First-principles data

## Sn<sub>4</sub>Si<sub>4</sub>C<sub>3</sub>Ge<sub>5</sub> (P1), gallium substituting for silicon (GaSi) (site 1 of 4), 1/8 substitution
HSE03 results
DOS near E<sub>F</sub> (about ±0.4 eV): 0.074 states/eV per atom

## Rh3CuZn2 (Cmmm), (010) surface, 12.6 Å film
DFT-HSE06 results
theoretical bandgap energy: 0.00 eV

## Hf<sub>5</sub>W (Cmmm)
PET-MAD-S 1.6 (machine-learned potential) results
Debye temperature from elastic wave velocities: 229.2 K

## FeCoSi (Pnma), (010) surface, 5.6 Å film
DFT-HSE06 results
remark: doubtful: it includes the strain energy of another functional's geometry
surface energy γ: 1.30 J m⁻²